Simulation summary

gaseous Bi(SMe)3 by PBE0-D3(BJ) → shortest Bi-S bond in the coordination sphere of the central atom 2.509 Å, longest Bi-S bond length, centre to ligand 2.520 Å, q(Bi) of the central atom, IAO 0.72 e, QTAIM charge on the central Bi 1.08 e